MnPd₂Pt₂Ni₃ in I4mm, (1,1) superlattice
functional: r²SCAN
remark: doubtful: it includes the strain energy of another functional's geometry
formation energy per atom: -0.20 eV/atom